First-principles data

formula & symmetry & case & theory & remark & result \\
\hline
Hf4SeS3Te4 & - & neutral Te-site vacancy (site 2 of 2) in a sheet, supercell size: 36 atoms, reference: pure elements & PBE & doubtful: it includes the strain energy of another functional's geometry & ΔE_f 2.1 eV \\
Ti3Co2PdGe3 & Amm2 & - & PBEsol & - & average bond length from Co to its 4 closest atoms 2.367 angstrom \\
TaRu(11-20) surface & R-3m & 4.4 Å thick film & LDA & - & calculated E_gap 0.0 eV \\
tetragonal ZrOS & P4/nmm & substitutional As impurity at the S site, substitution level 1/8 & MACE-MPA-0 (machine-learned potential) & - & substitutional energy 1.9 eV \\
Sr2Pt2Cd(100) surface & Immm & 9.1 Å thick film & LDA & - & near-Fermi-level density of states (DOS, window half-width ≈ 0.2 eV) 0.450 states/eV per atom \\
ScAl3C3 & P63/mmc & neutral Sc-site vacancy, supercell size: 56 atoms, reference: pure elements & PBE & doubtful & ΔE_f 6.4 eV \\
Zr2GaSb(010) surface & Amm2 & 5.8 Å thick film & PET-OMAD-S (machine-learned potential) & - & specific surface energy 1.7 J m⁻² \\
TiMoAl6(010) surface & C2/m & 3.8 Å thick film & LDA & - & near-Fermi-level density of states (DOS, window half-width ≈ 0.2 eV) 1.138 states/eV per atom \\